First-principles data

Within r2SCAN meta-GGA, Bi2(SO3)(SO4)2 (Cc) is found to have a formation energy of -1.41 eV/atom.
Within r2SCAN meta-GGA, a (111) slab of Cu3Al (I4/mmm) is found to have a work function of 4.66 eV.
AgPt2SeS2 (C2/m) was studied in HSE06 hybrid DFT, where its theoretical least direct gap equals 0.94 eV.
Within HSE06 hybrid DFT, Li5TaO5 (C2/m) is found to have a theoretical least direct gap of 5.52 eV.
ordered CaSe0.5S0.5 (P63/mmc) was studied in r2SCAN+rVV10, where its bulk modulus equals 58 GPa.
Within HSE06 hybrid DFT, Be10AlCl3F20 (C2) is found to have a theoretical least direct gap of 6.99 eV.
The (101) surface of ScMg2Si2 (P4/mbm) was studied in r2SCAN meta-GGA, where its surface energy equals 1.01 J/m2.
Within HSE06 hybrid DFT, Tl3InZr2O10 (Pmn21) is found to have a theoretical band gap of 1.87 eV.
Within r2SCAN meta-GGA, Pd13Tl3 (Amm2) is found to have a volume of 16.2 Å³/atom.
BiNiFeSbS2 (P21) was studied in r2SCAN+rVV10, where its largest atomic moment equals 2.36 μB, its magnetisation equals 0.00 T, its size of the spin polarisation at Fermi level equals 0.00 % and its lead of parallel spins over the best other order equals -28 meV per magnetic atom.
Within r2SCAN meta-GGA, W8ReAl2Si6 (I4mm) is found to have a volume of 14.3 Å³/atom.
Cu4AgAu3 (I4/mmm) was studied in r2SCAN meta-GGA, where its formation energy equals -0.02 eV/atom.
Al5O6(AsO4) (Pmn21) was studied in HSE06 hybrid DFT, where its theoretical band gap equals 5.72 eV.
Within r2SCAN meta-GGA, the (001) surface of Ba5Nb2O9(O2) (C2/c) is found to have a surface energy of 0.62 J/m2.
Within r2SCAN meta-GGA, KTa11B4Bi2 (Pmmm) is found to have a density of 13.65 g/cm³, an energy above competing phases of 84 meV/atom, a cohesive energy of 6.93 eV/atom and a states at Fermi level of 0.38 per eV per atom.
Tl2Te (thallous telluride) (P-3m1) was studied in r2SCAN+rVV10, where its formation energy equals -0.32 eV/atom. As measured, Tl2Te (C2/c) has a formation enthalpy of -19.2 kcal/mol (298 K).
TeSe2 (C2) was studied in r2SCAN+rVV10, where its volume equals 28.9 Å³/atom.
ordered HfTe0.5Se1.5 (C2/m) was studied in r2SCAN+rVV10, where its shear modulus equals 22 GPa and its Young's modulus equals 55 GPa.
Ta49Si15 (P1) was studied in r2SCAN meta-GGA, where its volume equals 16.9 Å³/atom.
Within r2SCAN+rVV10, AgGa11O12F12 (C2) is found to have a magnetic moment of 0.00 μB/atom.
Sc8C3N (R-3m) was studied in r2SCAN meta-GGA, where its surface energy of the lowest termination of the easiest face equals 1.31 J/m² and its work function of the lowest termination of the easiest face equals 4.29 eV.
A (10-11) slab of Ta36SnSi17C18 (P-6m2) was studied in r2SCAN meta-GGA, where its surface energy equals 2.28 J/m2.
Within HSE06 hybrid DFT, AgTaS3 (Cmcm) is found to have a theoretical band gap of 0.39 eV.
A (11-23) slab of CoAl3O6 (R-3) (no spin) was studied in r2SCAN meta-GGA, where its surface energy equals 2.31 J/m2.